When TiVGe2Si2 in F222 (1 + 1 superlattice) is calculated with DFT (PBE), the density of states within about 0.4 eV of the Fermi energy is 0.408 states/eV per atom.

We ran PET-OMAD-S (machine-learned potential) on TiMoSiGe in P3m1, trigonal (1/1 superlattice) and found that its ΔH_f is -0.37 eV atom⁻¹.

When CoNiSi2Ge2 in R3m, rhombohedral (2/2 superlattice) is calculated with DFT (PBE) (remark: doubtful: it includes the strain energy of another functional's geometry), the ΔH_f is -0.27 eV atom⁻¹.

We ran DFT-LDA on NbWS4 in P-6m2, hexagonal (remark: doubtful) and found that its density of states within about 0.4 eV of the Fermi energy is 0.362 states/eV per atom.

When chalcopyrite Ga0.5Al0.5N is calculated with DFT (PBE), the V/N is 11.2 Å3/atom.

When Fe2NiPtB4 in Pm, monoclinic (1/1 superlattice) is calculated with DFT (PBE), the density of states within about 0.4 eV of the Fermi energy is 0.452 states/eV per atom, the spin polarization near E_F is -13.87 % and the largest on-site spin moment is 0.519 μ_B.

When AgAuCu2Sn2 in P4/mmm, tetragonal (2/2 superlattice) is calculated with DFT (r2SCAN), the ΔH_f is 0.01 eV atom⁻¹.

We ran r2SCAN+D3(BJ) on an isolated sheet of BiSbSe2Te (180°-twisted bilayer, Se-on-Se stacking) and found that its interlayer binding energy E_b of the two sheets is 0.178 J m⁻².

We ran DFT-LDA on an isolated sheet of NbSe2 (niobium(IV) selenide) (bilayer, parallel stacking, Se over Se) and found that its work function Φ is 5.81 eV.

We ran PET-MAD-S 1.6 (machine-learned potential) on ordered CdS0.5Se0.5 in P3m1, trigonal and found that its ΔH_f is -0.79 eV atom⁻¹.

When PtPdTe2S2 in Pm, monoclinic is calculated with DFT (PBEsol), the density of states within about 0.4 eV of the Fermi energy is 0.351 states/eV per atom.

When In2Ga2Sb3As in Cm, monoclinic (1/1 superlattice) is calculated with DFT (PBE), the ΔH_f is -0.14 eV atom⁻¹.